Mn diffusion along the Σ3(111)[1-10] symmetric tilt GB in fcc Cu by DFT (PBEsol) (remark: the same calculation in r2SCAN missed its lab check) → Em of the substitutional Mn–Cu vacancy pair along [1-10] 0.75 eV, Em of the substitutional Mn–Cu vacancy pair along [11-2] 0.75 eV